The (0001) surface of Rb3Bi in P63/mmc (5.8 Å film) was studied in revPBE+D3(BJ) (remark: doubtful: it includes the strain energy of another functional's geometry), where its surface energy σ equals 0.24 J m-2.
A neutral P-on-In antisite (next to 4 P) in In2PSb in P-4m2 (32-atom cell) was studied in LDA, where its average nearest-neighbor outward relaxation at the defect site equals -0.204 angstrom and its maximum change in position of a host atom equals 0.212 angstrom.